Calculated properties

With vdW-DF2, we obtain for GdAgGe [P-62m] a magnetization M of 2.33 μ_B/atom.